Simulation summary

compound & symmetry & case & functional & remark & result \\
\hline
AlCuF4 & P-43m, #215 & under an applied pressure of 4 GPa & DFT-PBEsol & doubtful & ⟨ε∞⟩ 2.548; directionally averaged long-wavelength refractive index 1.596 \\
Ru8W & I4/mmm, #139 & - & GFN1-xTB (tight binding) & - & wavenumber of the lowest-lying optical phonon at the Brillouin zone centre (negative if imaginary) 91.44 1/cm \\
HfTiMoPd & P4mm & +3.6% biaxial strain in the (001) plane & PET-OMat-S (machine-learned potential) & - & volume per atom 17.8 Å^3/atom \\
Bi2S2ICl & P3m1, #156 & - & r2SCAN+D3(BJ) & - & me* 0.52 m_0 \\
PbGe2F6 & C2/m & - & DFT-HSE06 & - & calculated smallest direct gap 4.647 eV \\
PtAlCu10 & P-62m, #189 & in the unit cell of Cu10AlIn & DFT-PBEsol & - & reflectivity R(λ = 589 nm) 68.06 %; k at 589 nm 3.829; refractive index n (λ = 193 nm) 1.290; k at 193 nm 1.703 \\
SnTe & I41md & - & revTPSS & - & average DOS within approximately ±0.2 eV of the Fermi level 0.502 states/eV per atom; ⟨vF⟩ 4.044 10⁵ m/s \\
PbHgCu2S3Se & P1, #1 & P1 chemical order, 50% hetero-pairs & DFT-r2SCAN & - & density 6.412 g/cm^3; average nearest-neighbour interatomic distance 2.376 Å; unit-cell parameter a 6.911 Å; length of lattice vector b 6.992 Å; lattice parameter c 8.052 Å \\